[r2SCAN+rVV10] SiMe3Cl adsorbed on bare bixbyite In2O3(111), coverage 0.56 per nm², intact (remark: at best metastable, as a reacted form is lower in r2SCAN+rVV10): shortest bond from adsorbate Cl to surface In = 2.94 Å, largest change in Si-Cl bond length on adsorption = 0.083 Å, largest change in Si-C bond length on adsorption = -0.011 Å